Computed values

4H-carborundum, In atom occupying a Si lattice site, Wyckoff 2b site, 4-fold coordinated by C, mean neighbour distance 1.89 Å by HSE06 → r<sub>min</sub>(In–C), charge state q = 0 2.11 Å, off-centre displacement of the In atom at charge 0 0.02 Å, r<sub>min</sub>(In–C), charge state q = -1 2.12 Å, off-centre displacement of the In atom at charge -1 0.01 Å